First-principles data

O_N in an MIM capacitor (orthorhombic Hf0.5Zr0.5O2 insulator, TiN(111) electrodes) (within the electrode, d = 3.5 Å from interface 1, site with 6 Ti bonds, 6.3×10¹³ cm^-2) was studied in r²SCAN (remark: one site in one model), where its shortest bond distance from the O atom, to a neighboring Ti equals 2.21 Å and its net atomic charge of O from Bader analysis equals -1.45 e.